When perovskite-phase CaTiO₃ with 2 indium substituted for titanium and 1 oxygen vacancy for every 8 formula units (most stable configuration found, fully relaxed, P1 symmetry, pseudocubic a ≤ b ≤ c) is calculated with PBEsol on r²SCAN+rVV10 geometries (remark: not checked against measurements), the mean Born effective charge of Ca along a is 2.40 e, the mean Born effective charge of Ca along b is 2.49 e, the mean Born effective charge of Ca along c is 2.43 e, the mean Born effective charge of In along a is 3.84 e, the mean Born effective charge of In along b is 3.24 e and the mean Born effective charge of In along c is 4.04 e.
When perovskite-type CaTiO₃ in which lanthanum replaces 1 of the calcium atoms and scandium replaces 1 of the titanium atoms in 8 formula units (single SQS, zero stress, space group P1, pseudocubic axes with a ≤ b ≤ c) is calculated with PBEsol on r²SCAN+rVV10 geometries (remark: not checked against measurements), the mean Born effective charge of Ca along a is 2.44 e, the mean Born effective charge of Ca along b is 2.46 e, the mean Born effective charge of Ca along c is 2.50 e, the mean Born effective charge of La along a is 4.01 e, the mean Born effective charge of La along b is 4.36 e and the mean Born effective charge of La along c is 3.92 e.